Computed values

According to r2SCAN+rVV10, the band of the bend of OH bonded to Si (mixed with the Si-O stretch of OH bonded to Si; motion of the slab's own bonds; the 4th highest in wavenumber of 6 such; one mode per cell) at the reacting site before the step Si-O-H* + HfCl4 → Si-O-HfCl3* + HCl (earlier: SiCl4 binds at O-H and loses Cl as HCl, then H2O replaces the grafted group's Cl with OH, releasing HCl (three times)) on α-cristobalite SiO2(101) surface with 4.9 single silanol groups per nm² (1.6 nm² cell) (remark: such values missed their lab check in r2SCAN+rVV10) has a harmonic vibrational frequency of 999 cm⁻¹.